Within PBE, tetragonal BaAl2SnO6 in P4/mmm (1.5 GPa) (remark: doubtful) is found to have a DOS within ~0.2 eV of EF of 0.150 states/eV per atom. orthorhombic PtAgCuAl in Pmmm (+1% uniaxial deformation along [010]) was studied in r²SCAN, where its DOS within ~0.2 eV of EF equals 0.338 states/eV per atom, its ⟨vF⟩ equals 7.818 10⁵ m/s, its strain energy equals 0.219 meV per atom and its σ_uniaxial (tensile > 0) equals 0.627 GPa. Within LDA, Heusler YAu2In in Fm-3m is found to have a DOS within ~0.2 eV of EF of 0.429 states/eV per atom and a ⟨vF⟩ of 8.310 10⁵ m/s. 3C-BaRuO3 (8 GPa) was studied in PBE, where its DOS within ~0.2 eV of EF equals 0.639 states/eV per atom, its near-EF spin polarization equals 0.56 % and its maximum atom-resolved spin moment equals 0.697 μB. Within PBEsol, SnGe in C2/m (+4.5% biaxial strain in the (010) plane) is found to have a DOS within ~0.2 eV of EF of 0.460 states/eV per atom, a strain energy of 15.74 meV per atom and a direction-averaged in-plane stress σip (positive for tension) of 0.256 GPa. Within PBE, Ta4VC5 in R-3m (-1% biaxial strain in the (0001) plane) is found to have a DOS within ~0.2 eV of EF of 0.387 states/eV per atom, a strain energy of 4.103 meV per atom and a direction-averaged in-plane stress σip (positive for tension) of -6.140 GPa. Within PBE+D3(BJ), Ag2Ga2SSe3 in P3m1 is found to have a DOS within ~0.2 eV of EF of 0.520 states/eV per atom. CdGe2SnTe5 in P3m1 was studied in optB88-vdW, where its DOS within ~0.2 eV of EF equals 0.709 states/eV per atom. Ti2ZnSn in Pmmm (at 3 GPa) was studied in r2SCAN+rVV10, where its DOS within ~0.2 eV of EF equals 0.653 states/eV per atom and its ⟨vF⟩ equals 3.662 10⁵ m/s. orthorhombic TiCrB3 in Cmcm was studied in PBEsol, where its DOS within ~0.2 eV of EF equals 0.477 states/eV per atom, its near-EF spin polarization equals 41.80 % and its maximum atom-resolved spin moment equals 1.078 μB. Within r²SCAN, tetragonal TlGaSeTe in P4mm is found to have a DOS within ~0.2 eV of EF of 0.366 states/eV per atom and a ⟨vF⟩ of 7.037 10⁵ m/s. Within PBEsol, cubic Sn3Sb2 in Pn-3m (using the Sn3As2 cell parameters) (remark: doubtful: the k-mesh, or the interpolation on it, may be too coarse) is found to have a DOS within ~0.2 eV of EF of 0.422 states/eV per atom.